DFT results

r²SCAN+rVV10 run on orthorhombic BaInN₅Nb₂ in Pnma finished: theoretical density = 5.86 g/cm3, energy relative to the most stable decomposition products = 18 meV/atom, E_coh per atom = 5.69 eV/atom
DFT-r2SCAN run on monoclinic Bi₄Cu₂Sn₂Sr in P2/m finished: ΔHf = -0.19 eV/atom
PBEsol+DMFT at 600 K with a fixed double counting, paramagnetic run on hexagonal Mn₄Os₃Tc in P6̄m2, double counting: fixed, kelvin: 600 finished: charge gap of the paramagnetic DMFT solution = 0.0 eV, correlation-induced mass enhancement calculated with DMFT = 2.10, coefficient of the T-linear electronic heat capacity per formula unit in DMFT = 41.2 mJ/(mol K²), largest long-lived local moment along one axis in paramagnetic DMFT = 1.30 Bohr magnetons, maximum instantaneous local moment along a single axis (DMFT) = 2.51 Bohr magnetons
DFT-r2SCAN run on hexagonal GeInN₃Zn in P6₁ finished: ΔHf = -0.22 eV/atom
r²SCAN+U run on LaCu3FeTc3O12 in R-3 finished: theoretical density = 6.75 g/cm3, energy relative to the most stable decomposition products = -10 meV/atom
PBEsol+DMFT at 600 K with a fixed double counting, paramagnetic run on cubic H₆LiMnTa in F4̄3m, double counting: fixed, bands: pbesol, kelvin: 600 finished: charge gap of the paramagnetic DMFT solution = 0.0 eV, correlation-induced mass enhancement calculated with DMFT = 1.14, coefficient of the T-linear electronic heat capacity per formula unit in DMFT = 14.8 mJ/(mol K²), DMFT persistent local moment = 0.29 Bohr magnetons, maximum instantaneous local moment along a single axis (DMFT) = 1.72 Bohr magnetons
DFT-r2SCAN run on orthorhombic lanthanum metaborate in Pca2₁, NSP calculation finished: ΔHf = -2.97 eV/atom
DFT-HSE06 run on ZnGaAlAs2Se in Pmn21 finished: calculated smallest direct band-gap energy Eg,dir = 1.87 eV, theoretical density = 4.70 g/cm3, energy relative to the most stable decomposition products = 6 meV/atom